Simulation summary

## amorphous SiO_x (x = 1.75) in a supercell of composition Si$_{40}$O$_{70}$, reaction Si-Si + NH3 → Si-NH2 + H-Si of one molecule with one Si-Si bond, attack at Si bearing 2 O and 2 Si, leaving Si bearing 3 O and 1 Si at 103°, 112° and 117° to the reacting bond, one 2.37 Å bond chosen for low transition-state energy
transition-state theory on r2SCAN+rVV10 results
remark: not checked against measurements; the glass is a bond-switching model; other bonds change too; no tunnelling or back reaction
log10 of the frequency factor in s⁻¹ at 900 °C, zero-point term included: 13.7